Q: What does r2SCAN meta-GGA give for monoclinic FeNi3Cu (space group P2_1/m, #11)?
A: The spontaneous magnetization is 1.03 T and the DOS spin polarization at EF is -69 %.

Task: estimate the r2SCAN+rVV10 result for Ca3EuI8 (space group R-3m).
Answer: spontaneous magnetization 0.16 T